* (-111) facet of monoclinic HfO2 with an added HF loading of 0.8 per nm² on the formerly bare surface, recoil ejection of HfF from the surface, kick along the outward normal to the group HfF as a whole with ligands that it shared with its neighbours, which has 6 Hf-O and 1 F-Hf bonds to the surface and whose Hf lies 1.71 Å below the highest atom, 1.31 nm² cell at 0 K: r2SCAN meta-GGA mean Hf–O anchoring bond length, pre-kick 2.17 angstrom, r(F–Hf) of the bond to the substrate prior to the kick 2.14 angstrom, intra-group Hf-F bond length in the unkicked structure 2.15 angstrom, sum of Bader charges over the group's atoms prior to recoil 1.93 e, net Bader charge of the kicked hafnium atom prior to recoil 2.69 e, average QTAIM charge of the Hf atoms directly bonded to it before the impulse 2.65 e